Computed values

tetragonal LaTa2Ir2 (I4/mmm)
functional: the Boltzmann equation for a metal (on r2SCAN's electron-phonon coupling, with PBEsol's spin-orbit correction)
electronic mean free path ℓ at T = 300 K from r²SCAN, with any spin–orbit coupling correction included: 7.7 nm
phonon-limited electrical resistivity at 300 K (r2SCAN, including any spin-orbit correction): 18.85 micro-ohm cm
r2SCAN resistivity of a square wire of width 8 nm at 300 K, including any spin-orbit correction: 27.7 micro-ohm cm
Drude momentum relaxation time of electrons at 300 K in r2SCAN, with any spin-orbit coupling correction included: 13.6 fs
ρ_max/ρ_min over crystal directions: 1.96
ρph(300 K) along the most conductive axis: 15.77 micro-ohm cm

orthorhombic Sc2SbO (Pmmn)
functional: the Boltzmann equation for a metal (on r2SCAN's electron-phonon coupling, with PBEsol's spin-orbit correction)
electronic mean free path ℓ at T = 300 K from r²SCAN, with any spin–orbit coupling correction included: 5.2 nm
phonon-limited electrical resistivity at 300 K (r2SCAN, including any spin-orbit correction): 38.97 micro-ohm cm
r2SCAN resistivity of a square wire of width 8 nm at 300 K, including any spin-orbit correction: 37.6 micro-ohm cm
Drude momentum relaxation time of electrons at 300 K in r2SCAN, with any spin-orbit coupling correction included: 11.1 fs
ρ_max/ρ_min over crystal directions: 20.64
ρph(300 K) along the most conductive axis: 25.12 micro-ohm cm